compound & space group & method & lowest optical phonon at the zone centre (negative if imaginary) [cm⁻¹] & mean electronic relative permittivity & long-wavelength refractive index (mean over directions) \\
\hline
K1 Nb1 Se3 & R$\bar{3}$ & DFT-r2SCAN & 50.54 & 8.316 & 2.884 \\